{"formula": "Pd4LaCa3", "sg": "P4/mmm, no. 123", "case": "Sr at the La position, 1 in 4", "xc": "PET-MAD-S 1.6 (machine-learned potential)", "substitutional energy [eV]": 0.45}
{"formula": "Ru6NiCu2Al5", "sg": "P4mm", "xc": "r2SCAN", "cell parameter a [Å]": 2.963, "unit cell dimension c [Å]": 20.57}
{"formula": "GaAlBi2", "sg": "R3m", "case": "(11-20) surface, 9.0 Å film", "xc": "r2SCAN", "surface energy σ [J m⁻²]": 0.43}
{"formula": "Au2SrSiSe4 (010) surface", "sg": "I222, no. 23", "case": "15.4 Å film", "xc": "PBEsol", "electron affinity χ [eV]": 4.05}
{"formula": "VTiO4 (001) surface", "sg": "C2/m, no. 12", "case": "12.3 Å film", "xc": "PBEsol", "work function φ [eV]": 5.56}
{"formula": "CuPd2Pt6", "sg": "P-6m2, no. 187", "xc": "WC", "density of states within about 0.4 eV of the Fermi energy [states/eV per atom]": 1.324}
{"formula": "VCo8", "sg": "I4/mmm", "case": "(110) surface, 10.4 Å film", "xc": "r2SCAN", "remark": "doubtful", "density of states within about 0.2 eV of the Fermi energy [states/eV per atom]": 0.753, "spin polarization P close to the Fermi level [%]": -48.03, "highest spin moment of any atom [Bohr magnetons]": 1.889}
{"formula": "La2NSeF (110) surface", "sg": "C2/m, no. 12", "case": "3.8 Å film", "xc": "HISS", "remark": "doubtful: it includes the strain energy of another functional's geometry", "surface energy σ [J m⁻²]": 0.86}
{"formula": "YPt9Ga2", "sg": "P4/mmm", "case": "neutral Pt vacancy (site 4 of 4), 24-atom cell", "xc": "HSEsol", "density of states within about 0.4 eV of the Fermi energy [states/eV per atom]": 0.458}
{"formula": "TaTi", "sg": "P4/nmm, no. 129", "xc": "OFR2", "remark": "doubtful: it includes the strain energy of another functional's geometry", "E_f [eV per atom]": 0.08}
{"formula": "TiPdAl", "sg": "P63/mmc", "case": "neutral Ti-on-Pd antisite, 36-atom cell", "xc": "PBEsol", "density of states within about 0.4 eV of the Fermi energy [states/eV per atom]": 0.684}
{"formula": "TaHfC2", "sg": "R-3m, no. 166", "case": "Zr at the Hf position, 1 in 7", "xc": "r2SCAN", "cell parameter a [Å]": 3.211, "unit cell dimension c [Å]": 15.81, "average of the 6 shortest interatomic distances from the doping site [Å]": 2.319, "atomic volume change ΔΩ/Ω_0 [%]": 0.360}